r²SCAN run on InGaZnO4 (amorphous, low density, 5.24 g/cm³), O atom (bonded to 1 Ga and 2 Zn; 3.05 Å from the defect) at interstitial H (charge -1; as a hydroxyl; nearest metals Zn at 2.5 Å, Ga at 2.7 Å, In at 2.9 Å, Ga at 3.3 Å and Ga at 3.6 Å) (remark: not checked against measurements; a learned potential made the glass; metals trap two of the electrons, and in HSE06 such forms are almost never as stable as charge +1; includes a lasting rearrangement of the glass; without the cell's charged background, about 0.2 eV higher per unit of positive charge; with the core hole its sign may differ) finished: initial-state O 1s core-level binding energy shift relative to the O average in the defect-free film = -0.21 eV, ΔE_B(O 1s, initial state) with respect to the same site in the defect-free cell = 0.03 eV
r²SCAN run on amorphous multicomponent oxide with In, Ga and Zn cations in a mole ratio of 2:2:1, O atom (bonded to 2 Ga and 1 Zn; 3.12 Å from the defect) at interstitial H (charge +1; as a hydroxyl; nearest metals Ga at 2.3 Å, Ga at 2.5 Å, Ga at 2.6 Å, In at 2.7 Å and In at 3.5 Å) (remark: not checked against measurements; a learned potential made the glass; includes a lasting rearrangement of the glass; without the cell's charged background, about 0.2 eV higher per unit of positive charge; with the core hole its sign may differ) finished: initial-state O 1s core-level binding energy shift relative to the O average in the defect-free film = -0.61 eV, ΔE_B(O 1s, initial state) with respect to the same site in the defect-free cell = -0.17 eV
r²SCAN run on amorphous In2O3, O atom (bonded to 4 In; 3.30 Å from the defect) at interstitial H (charge -1; as H on metal; nearest metals In at 1.9 Å, In at 2.0 Å, In at 2.8 Å, In at 2.8 Å and In at 3.1 Å) (remark: not checked against measurements; a learned potential made the glass; usually not the lowest form at this charge; includes a lasting rearrangement of the glass; without the cell's charged background, about 0.2 eV higher per unit of positive charge; with the core hole its sign may differ) finished: initial-state O 1s core-level binding energy shift relative to the O average in the defect-free film = 0.40 eV, ΔE_B(O 1s, initial state) with respect to the same site in the defect-free cell = -0.17 eV
r²SCAN run on amorphous In-Ga-Zn oxide (In:Ga:Zn = 5:1:3), O atom (bonded to 3 In and 1 Zn; 3.13 Å from the defect) at an O vacancy holding two H (charge 0; as two H on metals; the missing O was bonded to 3 In and 1 Zn; nearest metals In at 1.9 Å, In at 2.5 Å, In at 2.5 Å, Zn at 2.6 Å and In at 3.6 Å) (remark: not checked against measurements; a learned potential made the glass; with the core hole its sign may differ) finished: initial-state O 1s core-level binding energy shift relative to the O average in the defect-free film = 0.33 eV, ΔE_B(O 1s, initial state) with respect to the same site in the defect-free cell = 0.08 eV
r²SCAN run on amorphous In-Ga-Zn oxide (In:Ga:Zn = 5:1:6), O atom (bonded to 2 In, 1 Ga and 1 Zn; to 1 In, 1 Ga and 1 Zn without the defect; 3.65 Å from the defect) at an O vacancy holding one H (charge -1; as H on metal; the missing O was bonded to 1 In, 1 Ga and 1 Zn; nearest metals Ga at 1.6 Å, In at 2.2 Å, Zn at 2.9 Å, In at 3.3 Å and In at 3.5 Å) (remark: not checked against measurements; a learned potential made the glass; it may ionize in a larger cell; metals trap two of the electrons, and in HSE06 such forms are almost never as stable as charge +1; without the cell's charged background, about 0.2 eV higher per unit of positive charge; with the core hole its sign may differ) finished: initial-state O 1s core-level binding energy shift relative to the O average in the defect-free film = -0.09 eV, ΔE_B(O 1s, initial state) with respect to the same site in the defect-free cell = 0.11 eV
r²SCAN run on amorphous multicomponent oxide with In, Ga and Zn cations in a mole ratio of 1:3:2, O atom (bonded to 3 Ga; 2.80 Å from the defect) at an O vacancy (charge +2; the missing O was bonded to 3 Ga; nearest metals Ga at 1.9 Å, Ga at 1.9 Å, Ga at 2.4 Å, Zn at 2.7 Å and Zn at 3.1 Å) (remark: not checked against measurements; a learned potential made the glass; without the cell's charged background, about 0.2 eV higher per unit of positive charge; with the core hole its sign may differ) finished: initial-state O 1s core-level binding energy shift relative to the O average in the defect-free film = 0.15 eV, ΔE_B(O 1s, initial state) with respect to the same site in the defect-free cell = 0.48 eV
r²SCAN run on amorphous multicomponent oxide with In, Ga and Zn cations in a mole ratio of 3:1:2, O atom (neighbours Ga at 1.85 Å (which has 5 O), Zn at 1.97 Å (4 O), Zn at 2.02 Å (4 O), In at 2.25 Å (4 O); 2.87 Å from the defect) at an O vacancy (charge 0; the missing O was bonded to 2 In and 1 Ga; nearest metals In at 1.5 Å, In at 1.6 Å, Ga at 2.9 Å, Ga at 3.1 Å and In at 3.4 Å) (remark: not checked against measurements; a learned potential made the glass; it may ionize in a larger cell; includes a lasting rearrangement of the glass; with the core hole its sign may differ) finished: initial-state O 1s core-level binding energy shift relative to the O average in the defect-free film = -0.11 eV, ΔE_B(O 1s, initial state) with respect to the same site in the defect-free cell = -0.62 eV
r²SCAN run on amorphous multicomponent oxide with In, Ga and Zn cations in a mole ratio of 3:1:1, O atom (bonded to 3 In and 1 Ga; 2.97 Å from the defect) at an O vacancy holding one H (charge +1; as H on metal; the missing O was bonded to 2 In and 1 Ga; nearest metals Ga at 1.6 Å, In at 2.2 Å, In at 2.6 Å, In at 3.2 Å and In at 3.6 Å) (remark: not checked against measurements; a learned potential made the glass; without the cell's charged background, about 0.2 eV higher per unit of positive charge; with the core hole its sign may differ) finished: initial-state O 1s core-level binding energy shift relative to the O average in the defect-free film = 1.06 eV, ΔE_B(O 1s, initial state) with respect to the same site in the defect-free cell = 0.20 eV
r²SCAN run on non-crystalline Ga-Zn oxide of metal composition Ga:Zn = 5:1, O atom (bonded to 3 Ga; 3.04 Å from the defect) at an O vacancy (charge 0; the missing O was bonded to 3 Ga; nearest metals Ga at 1.4 Å, Ga at 1.5 Å, Ga at 2.1 Å, Ga at 3.2 Å and Ga at 3.3 Å) (remark: not checked against measurements; a learned potential made the glass; with the core hole its sign may differ) finished: initial-state O 1s core-level binding energy shift relative to the O average in the defect-free film = -0.50 eV, ΔE_B(O 1s, initial state) with respect to the same site in the defect-free cell = -0.03 eV
r²SCAN run on amorphous In-Ga-Zn oxide (In:Ga:Zn = 1:3:6), O atom (bonded to 1 In, 1 Ga and 1 Zn; 2.97 Å from the defect) at an O vacancy holding two H (charge 0; as two H on metals; the missing O was bonded to 1 In, 1 Ga and 2 Zn; nearest metals Ga at 1.8 Å, Zn at 1.8 Å, Zn at 2.5 Å, In at 2.9 Å and Zn at 3.5 Å) (remark: not checked against measurements; a learned potential made the glass; includes a lasting rearrangement of the glass; with the core hole its sign may differ) finished: initial-state O 1s core-level binding energy shift relative to the O average in the defect-free film = 0.05 eV, ΔE_B(O 1s, initial state) with respect to the same site in the defect-free cell = 0.07 eV
r²SCAN run on non-crystalline In-Ga oxide of metal composition In:Ga = 3:1, O atom (bonded to 1 In and 2 Ga; 4.00 Å from the defect) at interstitial H (charge -1; as H on metal; nearest metals In at 1.9 Å, In at 2.0 Å, In at 3.2 Å, In at 3.4 Å and In at 3.5 Å) (remark: not checked against measurements; a learned potential made the glass; usually not the lowest form at this charge; without the cell's charged background, about 0.2 eV higher per unit of positive charge; with the core hole its sign may differ) finished: initial-state O 1s core-level binding energy shift relative to the O average in the defect-free film = 0.39 eV, ΔE_B(O 1s, initial state) with respect to the same site in the defect-free cell = 0.31 eV
r²SCAN run on amorphous In-Zn oxide (In:Zn = 1:3), O atom (neighbours Zn at 1.91 Å (which has 3 O), Zn at 2.01 Å (4 O), Zn at 2.08 Å (4 O), Zn at 2.11 Å (4 O), Zn at 2.47 Å (5 O)), defect-free, quenched sample 3 (remark: not checked against measurements; a learned potential made the glass) finished: initial-state O 1s core-level binding energy shift relative to the O average in the defect-free film = 0.11 eV
r²SCAN run on non-crystalline In-Zn oxide of metal composition In:Zn = 1:1, O atom (bonded to 2 In and 2 Zn; 3.33 Å from the defect) at an O vacancy (charge 0; the missing O was bonded to 1 In and 3 Zn; nearest metals In at 1.7 Å, Zn at 1.7 Å, Zn at 1.7 Å, Zn at 2.6 Å and Zn at 3.3 Å) (remark: not checked against measurements; a learned potential made the glass; with the core hole its sign may differ) finished: initial-state O 1s core-level binding energy shift relative to the O average in the defect-free film = -0.31 eV, ΔE_B(O 1s, initial state) with respect to the same site in the defect-free cell = -0.04 eV
r²SCAN run on amorphous multicomponent oxide with In, Ga and Zn cations in a mole ratio of 1:1:2, O atom (neighbours Zn at 1.98 Å (which has 4 O), In at 2.12 Å (4 O), In at 2.12 Å (6 O), In at 2.35 Å (5 O); 3.92 Å from the defect) at interstitial H (charge -1; as H on metal; nearest metals In at 1.8 Å, In at 1.9 Å, Zn at 2.2 Å, Zn at 2.9 Å and Zn at 3.2 Å) (remark: not checked against measurements; a learned potential made the glass; usually not the lowest form at this charge; includes a lasting rearrangement of the glass; without the cell's charged background, about 0.2 eV higher per unit of positive charge; with the core hole its sign may differ) finished: initial-state O 1s core-level binding energy shift relative to the O average in the defect-free film = 0.10 eV, ΔE_B(O 1s, initial state) with respect to the same site in the defect-free cell = 0.25 eV
r²SCAN run on Ga2O3 in the amorphous state, O atom (bonded to 4 Ga; 2.65 Å from the defect) at interstitial H (charge -1; as H on metal; nearest metals Ga at 1.5 Å, Ga at 2.7 Å, Ga at 2.9 Å, Ga at 3.1 Å and Ga at 3.4 Å) (remark: not checked against measurements; a learned potential made the glass; usually not the lowest form at this charge; without the cell's charged background, about 0.2 eV higher per unit of positive charge; with the core hole its sign may differ) finished: initial-state O 1s core-level binding energy shift relative to the O average in the defect-free film = 0.23 eV, ΔE_B(O 1s, initial state) with respect to the same site in the defect-free cell = -0.31 eV
r²SCAN run on non-crystalline In-Ga oxide of metal composition In:Ga = 1:1, O atom (bonded to 2 In and 1 Ga; 3.79 Å from the defect) at interstitial H (charge -1; as a hydroxyl; nearest metals In at 2.7 Å, In at 2.7 Å, Ga at 2.9 Å, In at 3.0 Å and In at 3.0 Å) (remark: not checked against measurements; a learned potential made the glass; metals trap two of the electrons, and in HSE06 such forms are almost never as stable as charge +1; without the cell's charged background, about 0.2 eV higher per unit of positive charge; with the core hole its sign may differ) finished: initial-state O 1s core-level binding energy shift relative to the O average in the defect-free film = -0.46 eV, ΔE_B(O 1s, initial state) with respect to the same site in the defect-free cell = 0.15 eV
r²SCAN run on amorphous multicomponent oxide with In, Ga and Zn cations in a mole ratio of 4:1:1, O atom (bonded to 3 In and 1 Zn; 3.34 Å from the defect) at interstitial H (charge +1; as a hydroxyl; nearest metals In at 2.5 Å, In at 2.6 Å, In at 2.8 Å, Ga at 3.1 Å and In at 3.1 Å) (remark: not checked against measurements; a learned potential made the glass; without the cell's charged background, about 0.2 eV higher per unit of positive charge; with the core hole its sign may differ) finished: initial-state O 1s core-level binding energy shift relative to the O average in the defect-free film = 0.71 eV, ΔE_B(O 1s, initial state) with respect to the same site in the defect-free cell = 0.15 eV
r²SCAN run on amorphous multicomponent oxide with In, Ga and Zn cations in a mole ratio of 2:1:1, O atom (bonded to 2 In and 1 Zn; 3.35 Å from the defect) at an O vacancy (charge 0; the missing O was bonded to 1 In, 1 Ga and 1 Zn; nearest metals Ga at 1.5 Å, In at 1.9 Å, Zn at 2.5 Å, Ga at 3.4 Å and Zn at 3.5 Å) (remark: not checked against measurements; a learned potential made the glass; with the core hole its sign may differ) finished: initial-state O 1s core-level binding energy shift relative to the O average in the defect-free film = -0.37 eV, ΔE_B(O 1s, initial state) with respect to the same site in the defect-free cell = -0.26 eV
r²SCAN run on amorphous In-Ga-Zn oxide (In:Ga:Zn = 4:2:3), O atom (bonded to 4 In; 3.95 Å from the defect) at an O vacancy holding two H (charge +2; as one H on metal and a hydroxyl; the missing O was bonded to 1 In, 1 Ga and 2 Zn; nearest metals Ga at 1.8 Å, Zn at 2.1 Å, In at 2.5 Å, Zn at 2.9 Å and Zn at 3.5 Å) (remark: not checked against measurements; a learned potential made the glass; without the cell's charged background, about 0.2 eV higher per unit of positive charge; with the core hole its sign may differ) finished: initial-state O 1s core-level binding energy shift relative to the O average in the defect-free film = -0.43 eV, ΔE_B(O 1s, initial state) with respect to the same site in the defect-free cell = 0.03 eV
r²SCAN run on amorphous multicomponent oxide with In, Ga and Zn cations in a mole ratio of 2:3:1, O atom (neighbours Zn at 1.97 Å (which has 4 O), In at 2.10 Å (5 O), In at 2.29 Å (7 O), In at 2.34 Å (6 O); 2.83 Å from the defect) at interstitial H (charge -1; as H on metal; nearest metals Ga at 1.6 Å, In at 2.2 Å, Ga at 3.0 Å, Zn at 3.0 Å and Ga at 3.3 Å) (remark: not checked against measurements; a learned potential made the glass; usually not the lowest form at this charge; includes a lasting rearrangement of the glass; without the cell's charged background, about 0.2 eV higher per unit of positive charge; with the core hole its sign may differ) finished: initial-state O 1s core-level binding energy shift relative to the O average in the defect-free film = -0.91 eV, ΔE_B(O 1s, initial state) with respect to the same site in the defect-free cell = -0.46 eV
r²SCAN run on non-crystalline In-Ga oxide of metal composition In:Ga = 2:1, O atom (bonded to 3 In and 1 Ga; 2.40 Å from the defect) at interstitial H (charge -1; as H on metal; nearest metals In at 1.9 Å, In at 2.0 Å, In at 2.4 Å, Ga at 2.7 Å and Ga at 3.2 Å) (remark: not checked against measurements; a learned potential made the glass; usually not the lowest form at this charge; without the cell's charged background, about 0.2 eV higher per unit of positive charge; with the core hole its sign may differ) finished: initial-state O 1s core-level binding energy shift relative to the O average in the defect-free film = -0.01 eV, ΔE_B(O 1s, initial state) with respect to the same site in the defect-free cell = -0.11 eV
r²SCAN run on amorphous multicomponent oxide with In, Ga and Zn cations in a mole ratio of 2:1:2, O atom (neighbours Ga at 1.81 Å (which has 4 O), In at 2.01 Å (4 O), Zn at 2.02 Å (4 O); 1.88 Å from the defect) at an O vacancy (charge +2; the missing O was bonded to 2 In, 1 Ga and 1 Zn; nearest metals Ga at 2.1 Å, Zn at 2.4 Å, In at 2.4 Å, In at 2.6 Å and Ga at 3.2 Å) (remark: not checked against measurements; a learned potential made the glass; without the cell's charged background, about 0.2 eV higher per unit of positive charge; with the core hole its sign may differ) finished: initial-state O 1s core-level binding energy shift relative to the O average in the defect-free film = 0.71 eV, ΔE_B(O 1s, initial state) with respect to the same site in the defect-free cell = 0.68 eV
r²SCAN run on amorphous multicomponent oxide with In, Ga and Zn cations in a mole ratio of 3:2:1, O atom (bonded to 3 In and 1 Ga; 3.71 Å from the defect) at an O vacancy holding one H (charge -1; as H on metal; the missing O was bonded to 2 In and 2 Ga; nearest metals In at 2.0 Å, In at 2.3 Å, Ga at 2.3 Å, Ga at 2.3 Å and In at 2.9 Å) (remark: not checked against measurements; a learned potential made the glass; it may ionize in a larger cell; metals trap two of the electrons, and in HSE06 such forms are almost never as stable as charge +1; without the cell's charged background, about 0.2 eV higher per unit of positive charge; with the core hole its sign may differ) finished: initial-state O 1s core-level binding energy shift relative to the O average in the defect-free film = 0.06 eV, ΔE_B(O 1s, initial state) with respect to the same site in the defect-free cell = -0.24 eV
r²SCAN run on non-crystalline In-Ga oxide of metal composition In:Ga = 1:5, O atom (bonded to 3 Ga; 2.88 Å from the defect) at an O vacancy holding one H (charge +1; as H on metal; the missing O was bonded to 1 In and 2 Ga; nearest metals Ga at 1.8 Å, In at 2.2 Å, Ga at 2.3 Å, Ga at 3.4 Å and Ga at 3.7 Å) (remark: not checked against measurements; a learned potential made the glass; without the cell's charged background, about 0.2 eV higher per unit of positive charge; with the core hole its sign may differ) finished: initial-state O 1s core-level binding energy shift relative to the O average in the defect-free film = -0.08 eV, ΔE_B(O 1s, initial state) with respect to the same site in the defect-free cell = 0.15 eV